Calculated properties

According to r2SCAN+rVV10, a neutral S atom on Si's site in clean Si(001)-(2×1) surface with As as the topmost atomic layer (2.36 nm² cell) (remark: this method missed its lab check; may include the trapping of the dopant's carrier; the dopant has lost some of that site's bonds) has a segregation energy from layer 9 to layer 4 (between dimer rows), negative if favorable of -0.02 eV.
According to RPBE//r2SCAN+rVV10, a neutral Al atom on C's site in adsorbate-free diamond(001)-2×1 (1.01 nm² cell) (remark: r2SCAN+rVV10 missed its lab check; a structure isn't fully relaxed; its electronic state is in doubt) has a segregation energy from layer 9 to layer 4 (between dimer rows), negative if favorable of -2.04 eV.